First-principles data

Task: estimate the PBEsol result for manganese rhodium cobalt germanide (Mn2RhCoGe2) (P-6m2).
Answer: net magnetic moment μ 1.0 μB/atom

Q: What does LAK give for FePtNi2 intermetallic (Pmma) (+1.5% biaxial strain in the (100) plane)?
A: The net magnetic moment μ is 1.3 μB/atom.